First-principles data

F-terminated m-HfO2(-111) (18.3 F nm⁻²), ligand transfer F* + Si(CH3)4 → CH3* + SiF(CH3)3, which hands CH3 to a top Hf atom (originally bonded to 5 F and 3 O), 1.31 nm² cell
functional: ωB97M-V//r2SCAN+rVV10
remark: not checked against measurements; other bonds change too; the product has a lower form; the starting site has a lower form; the surface is metastable, as it has a lower form
net reaction energy including product desorption, relative to the separated reactants: 1.51 eV
E_des of the gaseous product: 1.39 eV

an interstitial O2 molecule in amorphous In-Ga-Zn oxide (In:Ga:Zn = 3:1:1), at a site beside a void where it rests at charge 0 as a triplet O2 molecule, with O bonded to no metal, and O bonded to no metal
functional: HSE06 (relaxed in HSE06)
remark: a learned potential made the glass; not checked against measurements, and a related check on crystals missed; one site in one model; includes a lasting rearrangement of the glass
effective correlation energy U: 0.35 eV

amorphous InGaZnO4 (a-InGaZnO4), O atom (neighbours Ga at 1.81 Å (which has 4 O), Zn at 1.95 Å (4 O), In at 2.06 Å (4 O); 2.67 Å from the defect) at an O vacancy (charge +1; the missing O was bonded to 2 In and 1 Zn; nearest metals In at 1.9 Å, In at 1.9 Å, Zn at 2.9 Å, Zn at 3.4 Å and Ga at 3.6 Å)
functional: LAK on r2SCAN geometries
remark: not checked against measurements; a learned potential made the glass; this form is never the stable one in HSE06
one-third of the trace of the ¹⁷O hyperfine tensor: -44.5 MHz
principal ¹⁷O HFCC (smallest in magnitude): -31.6 MHz
intermediate-magnitude principal value of the ¹⁷O hyperfine tensor: -31.9 MHz
largest-magnitude principal component of the oxygen-17 hyperfine interaction: -70.1 MHz

F at a (10-12)[1-210] STGB in hcp Ru, substituting for Ru, 1.46 solute atoms per nm²
functional: DFT (r2SCAN)
nearest-neighbor F-Ru distance (shortest): 2.14 Å
Bader-analysis charge state of the fluorine solute (negative = electrons gained): -0.70 e
segregation-induced normal expansion of the grain boundary, relative to the undecorated boundary: -0.04 Å